Simulation summary

* gaseous P(NEtMe)2(OH)⁺, doublet, cation of: bis(ethylmethylamino)(hydroxy)phosphine: ωB97X-D3(BJ) highest Hirshfeld spin population on one ethylmethylamido ligand 0.34, Hirshfeld ρ_s(OH ligand) 0.09